Calculated properties

The reaction [C2H3O2]* + MoCl5 → Cl* + [C2H3O2]MoCl4* at a full inhibitor layer of acetic acid (bound by AcOH + OH* → C2H3O2* + H2O; 4.5 per nm²), less one molecule per cell, on hydroxylated monoclinic ZrO2(-111), with 4.5 bridging OH per nm² (1.33 nm² cell, gas at 10 Pa) was studied in transition-state theory on HSE06-D3(BJ)//r2SCAN+rVV10 (remark: not checked against measurements; from a constrained structure, not a true saddle; in the adsorbed product the ligand only bridges to the surface; the product can fall back, so it assumes a further step that takes 1 s; the true top may be higher; with estimated vibrations), where its log10 of the net turnover frequency in s⁻¹ at 250 °C, neglecting competing reactions equals -2.4, its log10 of the net turnover frequency in s⁻¹ at 400 °C, neglecting competing reactions equals -4.9 and its log10 of the net turnover frequency in s⁻¹ at 550 °C, neglecting competing reactions equals -6.6.
Within transition-state theory on ωB97M-V//r2SCAN+rVV10, the reaction Mo(CO)6 → Mo(CO)5* + CO at a full inhibitor layer of acetic acid (bound by AcOH + NH2* → C2H3O2* + NH3; 4.3 per nm²) on a-Si3N4 surface bearing 4.3 NH2 groups and 4.3 NH groups per nm² (1.16 nm² cell, gas at 10 Pa) (remark: not checked against measurements; its edge-sharing tetrahedra may be unusually reactive; one patch of a glass that a learned potential made; the slab has a lower form; with estimated vibrations) is found to have a log10 of the net turnover frequency in s⁻¹ at 150 °C, neglecting competing reactions of -14.5, a log10 of the net turnover frequency in s⁻¹ at 250 °C, neglecting competing reactions of -11.8 and a log10 of the net turnover frequency in s⁻¹ at 350 °C, neglecting competing reactions of -9.9.
Within transition-state theory on optB88-vdW//r2SCAN+rVV10, the reaction Hf(NEtMe)4 → C12H31HfN4* + H* (by C-H scission; Hf(NEtMe)4 = tetrakis(ethylmethylamido)hafnium) at a full inhibitor layer of acetylacetone (enol) (bound by Hacac → C5H7O2* + ½ H2; 2.7 per nm²), less one molecule per cell, on pristine W(110) (1.48 nm² cell, gas at 10 Pa) (remark: not checked against measurements; an unconfirmed saddle; assumes that the H is carried off; other bonds change too; with estimated vibrations) is found to have a log10 of the net turnover frequency in s⁻¹ at 150 °C, neglecting competing reactions of -0.2, a log10 of the net turnover frequency in s⁻¹ at 250 °C, neglecting competing reactions of -1.5 and a log10 of the net turnover frequency in s⁻¹ at 350 °C, neglecting competing reactions of -2.4.
The reaction [C2H3O2]* + Ru(EtCp)2 → EtCp* + [C2H3O2]Ru(EtCp)* (Ru(EtCp)2 = bis(ethylcyclopentadienyl)ruthenium) at a full inhibitor layer of acetic acid (bound by AcOH → C2H3O2* + ½ H2; 6.8 per nm²) on pristine Co(0001) (1.47 nm² cell, gas at 10 Pa) was studied in transition-state theory on r2SCAN+rVV10 (remark: not checked against measurements; a surface atom is drawn up, over an unknown barrier; from a constrained structure, not a true saddle; the final products' energy is unknown; with estimated vibrations), where its log10 of the net turnover frequency in s⁻¹ at 150 °C, neglecting competing reactions equals -69.5, its log10 of the net turnover frequency in s⁻¹ at 250 °C, neglecting competing reactions equals -56.5 and its log10 of the net turnover frequency in s⁻¹ at 350 °C, neglecting competing reactions equals -47.6.